| Crystal | Space group | System | Functional | Remark | Specific surface energy [J/m^2] |
|---|---|---|---|---|---|
| Rb2Mo3O9(TeO3) | P31c, no. 159 | (10-12) facet | DFT (r2SCAN) | - | 0.39 |
| MoNCl | R3m | (0001) surface | r2SCAN+rVV10 | - | 0.29 |
| Ta2VRe2(010) slab | Cmcm, no. 63 | - | DFT (r2SCAN) | - | 3.37 |
| CaLaGa4 | P6/mmm | (11-24) surface | r2SCAN+rVV10 | - | 1.25 |
| Ba8HfTi7O24(110) slab | I4mm, no. 107 | - | DFT (r2SCAN) | - | 1.36 |
| Ca2PtInGaAs3 | P3m1 | (10-13) surface | r2SCAN+rVV10 | - | 0.94 |
| RaPtH3(11-1) slab | C2/c, no. 15 | - | r2SCAN+rVV10 | - | 0.49 |
| Al3AsS3(310) slab | Cm, no. 8 | - | DFT (r2SCAN) | - | 0.68 |
| BaGe2 | P-3m1 | (11-20) surface | DFT (r2SCAN) | - | 0.52 |
| RbBaSb(100) slab | F-43m, no. 216 | - | DFT (r2SCAN) | perhaps lowered by a distortion | 0.31 |
| CaCu2Al(101) slab | Pna21, no. 33 | - | DFT (PBEsol) | - | 1.22 |
| La2AlI3(001) slab | P21/c, no. 14 | - | DFT (r2SCAN) | - | 0.03 |